Simulation summary

Mn5Si3-type Zr5Si3 in P63/mcm, Ga substituting for Si, 1 in 12 by DFT (r2SCAN) => substitution energy 0.64 eV
Sr2Cu3Se2O2 in #139, neutral V_Sr center, supercell size: 36 atoms by DFT-PBEsol (remark: doubtful: a missing or small moment may come from starting with too little spin, or none) => density of states within about 0.4 eV of the Fermi level 0.406 states/eV per atom